Computed values

| Formula | Symmetry | Case | Functional | Remark | Result |
|---|---|---|---|---|---|
| monoclinic hafnia | P2₁/c | substitutional Lu impurity at the Hf site complexed with a substitutional Ti impurity at the Hf site, charge +1, spin 1, about C1 symmetry, nucleus: O with 2 Hf at 2.00 to 2.13 Å and 1 Lu at 2.14 Å, 5.24 Å from the atom with the most spin | r2SCAN on HSE06 geometries | - | quadrupole coupling eQVzz/h of ¹⁷O -1.36 MHz; net spin on the atom (in its Voronoi cell) 0.070 electrons |
| gaseous Si(nBu)Cl3 | - | name: butyltrichlorosilane | G0W0@ωB97X-D3(BJ)//ωB97X-D3(BJ) | - | binding energy of occupied level 7 (counted from the highest, with levels of like energy grouped) 13.2 eV; binding energy of occupied level 8 (counted from the highest, with levels of like energy grouped) 13.6 eV; binding energy of occupied level 9 (counted from the highest, with levels of like energy grouped) 14.5 eV; binding energy of occupied level 10 (counted from the highest, with levels of like energy grouped) 14.6 eV; binding energy of occupied level 11 (counted from the highest, with levels of like energy grouped) 15.2 eV; binding energy of occupied level 12 (counted from the highest, with levels of like energy grouped) 15.3 eV |
| O_i point defect near the interface of a-Al₂O₃ on a-InGaZnO₄ | - | 4.1 Å into the amorphous InGaZnO4 from interface 2, bonded to 1 Ga + 1 O + 1 Zn at charge 0, bonded to 1 Al + 2 In + 1 Zn at charge -2 | r2SCAN | one site in one model; a metastable level in HSE06; not converged with the cell's size; its depth differs with its charge; the same calculation in HSE06 missed its lab check | transition level above valence band of amorphous InGaZnO4 (0/-1) 0.71 eV |
| a bilayer of SnSSe (Se-Sn-S from the bottom) on SnSSe (S-Sn-Se from the bottom) midway between AbC AcB and AbC BaC stacking | - | sites lettered from the bottom, anions in capitals | LDA | not checked against measurements | energy relative to AbC AcB stacking 26.17 meV per unit cell; interlayer spacing between the facing atomic planes 2.998 Å |
| AlN(101̄0) with every surface Al capped by one OH and every surface N by one H | - | reaction O-H* + TiCl4 → O-TiCl3* + HCl (first ligand exchange), 0.93 nm² supercell | r2SCAN+rVV10 | this method missed its lab check on barriers; a higher saddle may lie on the way; other bonds change too | activation barrier (from the adsorbed state) 0.92 eV; transition-state energy (relative to the separated reactants) -0.80 eV; reverse barrier (from an intermediate) 0.54 eV |
| MoS₂ in the monolayer limit | - | one impact of a neutral 50 eV Ar atom, impact at 75° to the surface normal on a slab at 0 K, incoming line at perpendicular distances of 1.74 and 1.81 Å from two uppermost S atoms, depth positive below the highest host atom and negative above | r2SCAN molecular dynamics | one trajectory, not a mean | kinetic energy of the slab (at 125.6 fs) 1.77 eV; kinetic energy of the slab (at 167.1 fs) 2.04 eV |
| bare Au(111) | - | ordered monolayer of the carboxylic acid C3H6O2 (R-COOH → RCOO* + ½ H2, R = ethyl), 5.49 molecules per nm², 2 per cell | optB88-vdW on rev-vdW-DF2 geometries | not checked against measurements; noisy by about 0.05 eV; without the herringbone reconstruction | work function of the uncoated surface 5.49 eV |
| InAlP₂ (space group P-4m2) in which Zn replaces 6.25% of the Al atoms (6.8×10²⁰ cm⁻³) | - | ordered alloy, neutral dopants in a periodic supercell, undoped r2SCAN lattice parameters, without SOC | TASK on r2SCAN geometries | the same calculation in HSE06 missed its lab check | optical effective mass (undoped host with as many holes in jellium) 0.651 m_e; unscreened plasma energy (undoped host with as many holes in jellium) 1.20 eV |
| an O vacancy holding one H in amorphous In-Sn oxide (In:Sn = 5:1) | - | charge +1, with H bonded to In at 1.82 Å, Sn at 2.06 Å, In at 2.24 Å, and 2.49 Å from the nearest O | r2SCAN | a learned potential made the glass; this method's wavenumbers just missed their lab check | highest harmonic wavenumber of H 1571 cm-1; Bader charge of H -0.46 e |
| amorphous indium gallium zinc oxide with an atomic ratio of In:Ga:Zn = 2:3:1 | - | Zn atom (bonded to 5 O; 3.64 Å from the defect) at an O vacancy (charge 0; the missing O was bonded to 3 In; nearest metals In at 1.8 Å, In at 2.0 Å, In at 2.5 Å, Zn at 3.4 Å and Ga at 3.5 Å) | r2SCAN | not checked against measurements; a learned potential made the glass; with the core hole its sign may differ | initial-state Zn 1s binding-energy shift (relative to its element's mean in the defect-free film) -0.26 eV; initial-state Zn 1s binding-energy shift (relative to the same atom without the defect) 0.09 eV |
| the reaction CH2C(C)CH* → CH2CC* + CH* on Al/Ru-terminated RuAl(110) | - | - | optB88-vdW//rev-vdW-DF2 | not checked against measurements | reaction energy (each species adsorbed separately) -0.52 eV |
| a P vacancy near the interface of Al2O3 on In-terminated InP(001) | - | 2.0 Å into the InP from interface 1, the upper cation-terminated (001) face of InP against Al2O3, at a site bonded to 4 In | HSE06 | one site in one model; a charge may be bound only by the small cell | net spin moment (charge state 0) 1 μB; shortest distance across the vacancy, In-In (charge state 0) 2.86 Å; largest Hirshfeld spin of one atom, on In (charge state 0) 0.33 μB |
| β-ZrF4(100) with one added ZrF4 unit | - | reaction Zr* + 4 F* + 2 HCOOH(g) → ZrF2(HCOO)2(g) + 2 HF(g) at the added Zr atom (originally bonded to 6 F), 1.54 nm² cell | RPBE//r2SCAN+rVV10 | r2SCAN+rVV10 missed its lab check on which materials etch | overall reaction energy per atom removed 0.67 eV |
| AlF₂ on Al-terminated Ni₂Al₃(101̄1) | - | - | RPBE//rev-vdW-DF2 | the same calculation in rev-vdW-DF2 missed its lab check | formation energy (against Al(s), HF(g) and H2(g)) -3.40 eV |
| a single Cu adatom at a close-packed step of V(110) | - | - | transition-state theory on RPBE with PBEsol's prefactor | the same calculation in r2SCAN+rVV10 missed its lab check on barriers; the program warned about an electronic state; the prefactor is assumed, and may be tenfold off | rate per path of descending the step by exchange (25 °C) 18000 s⁻¹; rate per path of descending the step by exchange (100 °C) 720000 s⁻¹; rate per path of descending the step by exchange (250 °C) 4.7e+07 s⁻¹; rate per path of descending the step by exchange (400 °C) 4.8e+08 s⁻¹ |
| InP | F-43m | Bi on P's site at the P core of the 30° Shockley partial, Burgers vector 1/6⟨112⟩, line along ⟨110⟩, glide plane (111), core structure: glide set, with its core atoms paired along the line, one defect per 16.7 Å of line | r2SCAN | - | distance from Bi to its nearest atom (at the core, charge 0) 2.83 Å; Löwdin charge of Bi (at the core, charge 0) -0.05 e; distance of its best site from the core's centre (charge 0) 3.6 Å; excess Voronoi volume of its best site in the clean core (charge 0) 5.9 % |
| 4H-silicon carbide | - | substitutional B impurity at the Si site complexed with a substitutional Cl impurity at the C site, 4H polytype, charge +1, spin 1/2, on the hexagonal site of C and the quasi-cubic site of Si, about C1 symmetry, nucleus: Si with 3 C at 1.83 Å, 1 Cl at 2.48 Å and 3 Si at 2.64 Å, with the most spin | HSE06 | the isotropic part lacks core polarization | principal ²⁹Si hyperfine value (smallest in size) -55.9 MHz; principal ²⁹Si hyperfine value (middle in size) -56.0 MHz; principal ²⁹Si hyperfine value (largest in size) -195 MHz |
| OH/H-terminated Ge(100)-(2×1) (one of each per dimer, all OH on the same side of the dimer row) | - | Cl atom (in Cl3Zr; bonded to Zr; one of 3 alike) of reacted ZrCl4 (split into Cl3HOZr (with OH from the slab, on O) and Cl (on Ge)), surface concentration Γ = 0.78 nm⁻² | r2SCAN on r2SCAN+rVV10 geometries | other products may be lower | Bader charge of Cl (ground state) -0.63 e; Bader charge of Cl (with the core hole, counting its charge) 0.09 e; adsorbate's gain of Bader electrons with the core hole (which overstates the charge transfer) 0.21; range of the initial-state Cl 2p3/2 shifts over the like atoms (highest less lowest) 0.60 eV |
| Si₃N₄ layer on the (001) surface of silicon | - | Si atom (bonded to 3 Si at 2.33 to 2.38 Å; 2.3 Å from the defect's centre; 2.6 Å into the Si from the interface) at interstitial H (charge -1; 1.0 Å into the Si from the interface) in a stack | HSE06 | one small model of the interface | intrinsic-atomic-orbital (IAO) charge of Si (ground state) -0.31 e |
| bare anatase TiO2(101) | - | N atom (in C8H24N4Ta; bonded to 2 C and Ta) of the adsorbed product of the step Ta(NMe2)5 → Ta(NMe2)4* + NMe2*, coverage 0.86 per nm² | HSE06 ΔSCF on r2SCAN+rVV10 geometries | its lab check passed, but had no case like this; the product may have lower forms | core-level N 1s binding energy (from the vacuum level of the adsorbate-free surface, calibrated to one measured line) 403.99 eV |
| a rearranged form of bare C54-TiSi2(001), after adsorbing 11.5 S per nm² | - | 1.57 nm² cell | r2SCAN+rVV10 | a rebuilt layer, which a real surface needn't reach; from a provisional projection | mean ICOHP of the intact back bonds to Si, Ti before the modification (surface Si bonded to 1 S of the added atoms) -2.44 eV; mean ICOHP of the intact back bonds to Si, Ti after the modification (surface Si bonded to 1 S of the added atoms) -2.42 eV |
| SiO2 on the polar faces of 4H-SiC | - | C dangling bond (backed by three Si) with added Cl (charge 0; 0.1 Å into the 4H-SiC from the interface at the C face (000-1) of 4H-SiC; nearest its centre are C at 0.9 Å, Cl at 0.9 Å and Si at 2.2 Å) in a stack | PBEsol on HSE06 geometries | atoms' shifts narrowly missed their lab check; one small model of the interface | initial-state C 1s binding-energy shift caused by the defect (one atom 0.9 Å from the defect's centre) 1.28 eV; initial-state Si 2p binding-energy shift caused by the defect (one atom 2.2 Å from the defect's centre) 0.09 eV; initial-state Si 2p binding-energy shift caused by the defect (mean over 2 atoms 2.3 Å from the defect's centre) 0.08 eV; initial-state O 1s binding-energy shift caused by the defect (mean over 2 atoms 3.1 Å from the defect's centre) -0.18 eV; initial-state C 1s binding-energy shift caused by the defect (mean over 2 atoms 3.1 Å from the defect's centre, the lower in value of 2 sorts there) 0.10 eV; initial-state C 1s binding-energy shift caused by the defect (one atom 3.1 Å from the defect's centre, the higher in value of 2 sorts there) 0.17 eV |
| cubic zirconium nitride | - | substitutional Ta impurity at the Zr site | RPBE | not checked against measurements | relaxation volume -3.3 Å³; slope of the formation energy with tensile biaxial strain in the (001) plane 76 meV/%; slope of the formation energy with tensile strain under uniaxial stress along [100] 31 meV/% |
| bare Ir(111) | - | C atom (bonded to H and 2 C; one of 2 alike) of intact adsorbed (1,5-cyclooctadiene)(ethylcyclopentadienyl)iridium, coverage 0.63 per nm² | r2SCAN ΔSCF on r2SCAN+rVV10 geometries | its lab check passed, but had no case like this; partly dissociated, with a bond stretched by over 18%; a charge-transfer final state, so the main line may lie higher | core-level C 1s binding energy (from the Fermi level, calibrated to one measured line) 283.48 eV |